DFT results

compound & symmetry & system & experimental value & theory & remark & specific surface energy [J/m^2] \\
\hline
NaSi₂N₃ & Cmc2₁, no. 36 & (110) face, 4.8 Å thick film & - & GGA-PBE & doubtful: it includes the strain energy of another functional's geometry & 1.25 \\
ordered Al₀.₅In₀.₂₅Ga₀.₂₅Te₀.₇₅Se₀.₂₅ & Immm, no. 71 & (010) face, 11.7 Å thick film & - & DFT-LDA & doubtful: it includes the strain energy of another functional's geometry & 0.39 \\
strontium hexaboride & Pm3̄m, no. 221 & (110) face, 5.9 Å thick film & - & PBEsol+D3 & doubtful: it includes the strain energy of another functional's geometry & 3.17 \\
epsilon-SnAg₃ & - & (100) face, 4.9 Å thick film & - & GGA-PBE & - & 0.59 \\
InAl2Sb3 & I-4m2 & (100) surface, 8.9 Å film & - & PET-OMat-S (machine-learned potential) & - & 0.47 \\
potassium antimonide (KSb) & P2₁/c, no. 14 & (010) face, 10.6 Å thick film & - & PBE+D3 & doubtful: it includes the strain energy of another functional's geometry & 0.43 \\
platinum nickel germanide (PtNiGe₂) & Pmn2₁, no. 31 & (100) face, 7.2 Å thick film & - & WC & doubtful: it includes the strain energy of another functional's geometry & 1.59 \\
MgZnO2 & R-3m & (11-20) surface, 4.5 Å film & - & GGA-PBE & doubtful: it includes the strain energy of another functional's geometry & 1.81 \\
anatase-type ZrO2 & I41/amd & (001) surface, 5.4 Å film & ZrO2 (monoclinic, P21/c): mean surface energy = 1.9 J/m² (surface enthalpy, derived from calorimetric data) & GGA-PBEsol & doubtful: it includes the strain energy of another functional's geometry & 1.25 \\
titanium vanadium carbide (TiVC₂) & P4/mmm, no. 123 & (110) face, 10.5 Å thick film & - & GGA-PBEsol & - & 1.59 \\
hafnium nitride & P6₃/mmc, no. 194 & (101̄0) face, 13.6 Å thick film & - & PET-OMAD-S (machine-learned potential) & - & 2.04 \\
BiSbSe3 & Cc & (010) surface, 11.2 Å film & - & PET-OMat-S+D3(BJ) (machine-learned potential) & - & 0.33 \\
FeSn2 & I4/mcm & (101) surface, 4.1 Å film & - & PET-OMat-S (machine-learned potential) & not the ground state & 0.69 \\
LaNi2As2 & P4/nmm & (100) surface, 4.3 Å film & - & PET-OMat-S (machine-learned potential) & - & 0.81 \\
Fe2Co & Fmmm & (001) surface, 6.0 Å film & - & MEAM (force field) & - & 2.41 \\
silver copper sulfide & Pnma, no. 62 & (010) face, 7.9 Å thick film & - & GGA-PBEsol & - & 0.35 \\